Compound & Space group & System & Functional & Remark & Result \\
\hline
tetragonal Li$_2$SrGeS$_4$ & I$\bar{4}$2m & Ge$_{\mathrm{Li}}$ center & r2SCAN with HSE06 band edges & further charges may be stable & transition level (3+/1+) above E$_v$ 0.44 eV; transition level (3+/1+) below E$_c$ 2.80 eV; donor level (1+/0) above E$_v$ 2.53 eV; donor level (1+/0) below E$_c$ 0.71 eV; acceptor level (0/1-) above E$_v$ 3.12 eV; acceptor level (0/1-) below E$_c$ 0.12 eV \\
wurtzite ZnO & P63mc & Al on Zn's site next to Cu on Zn's site & DFT (r2SCAN) & - & donor level (1+/0) above E$_v$ 1.20 eV \\
cubic Ba$_2$ZnMoO$_6$ & Fm$\bar{3}$m & Zn$_{\mathrm{Ba}}$ center & DD-RSH-CAM & - & transition level (2+/0) above E$_v$ 1.62 eV; transition level (2+/0) below E$_c$ 2.89 eV; acceptor level (0/1-) above E$_v$ 3.96 eV; acceptor level (0/1-) below E$_c$ 0.54 eV \\
monoclinic GaAl$_2$N$_3$ & Cc & Si$_{\mathrm{Al}}$ center, 4a site at (0.5, 0.08, 0.5) & r2SCAN with HSE06 band edges & - & donor level (1+/0) above E$_v$ 4.49 eV; donor level (1+/0) below E$_c$ 0.07 eV \\
cubic antiperovskite Ca3GeO & Pm-3m & interstitial H & r2SCAN with HSE06 band edges & - & transition level (1+/1-) above E$_v$ 0.35 eV; transition level (1+/1-) below E$_c$ 0.14 eV \\
monoclinic BaIn$_2$O$_4$ & P2$_1$/m & O$_{\mathrm{i}}$ center & r2SCAN with HSE06 band edges & - & double donor level (2+/1+) above E$_v$ 0.71 eV; double donor level (2+/1+) below E$_c$ 2.99 eV; donor level (1+/0) above E$_v$ 0.74 eV; donor level (1+/0) below E$_c$ 2.96 eV; acceptor level (0/1-) above E$_v$ 2.24 eV; acceptor level (0/1-) below E$_c$ 1.46 eV \\
AgInSeS & Cc & Se vacancy & DD-RSH-CAM & - & transition level (2+/0) above E$_v$ 0.63 eV; transition level (2+/0) below E$_c$ 1.00 eV \\
monoclinic Bi$_2$O$_2$Se & C2/c & Se$_{\mathrm{Bi}}$ center & r2SCAN+rVV10 with HSE06 band edges & - & transition level (1+/1-) above E$_v$ 1.03 eV; transition level (1+/1-) below E$_c$ 0.58 eV \\
monoclinic Ca$_2$LaNbO$_6$ & Pc & v$_{\mathrm{O}}$ center, 2a site at (0.39, 0.43, 0.19) & DD-RSH-CAM & further charges may be stable & double donor level (2+/1+) above E$_v$ 4.43 eV; double donor level (2+/1+) below E$_c$ 1.98 eV; donor level (1+/0) above E$_v$ 5.14 eV; donor level (1+/0) below E$_c$ 1.27 eV \\
chalcopyrite BeSnP$_2$ & - & Sn$_{\mathrm{Be}}$ center & DD-RSH-CAM & further charges may be stable & double donor level (2+/1+) above E$_v$ 1.56 eV; double donor level (2+/1+) below E$_c$ 0.14 eV; donor level (1+/0) above E$_v$ 1.66 eV; donor level (1+/0) below E$_c$ 0.04 eV \\
triclinic BaP$_8$ & P$\bar{1}$ & Si$_{\mathrm{P}}$ center, 2i position, fractional coordinates 0.1, 0.73, 0.96 & r2SCAN with HSE06 band edges & - & donor level (1+/0) above E$_v$ 0.37 eV; donor level (1+/0) below E$_c$ 1.08 eV; acceptor level (0/1-) above E$_v$ 0.49 eV; acceptor level (0/1-) below E$_c$ 0.95 eV \\
rhombohedral Mg$_2$P$_2$Se$_6$ & R$\bar{3}$ & Br$_{\mathrm{Se}}$ center & r2SCAN+rVV10 with HSE06 band edges & - & donor level (1+/0) above E$_v$ 1.25 eV; donor level (1+/0) below E$_c$ 1.75 eV; acceptor level (0/1-) above E$_v$ 1.58 eV; acceptor level (0/1-) below E$_c$ 1.42 eV \\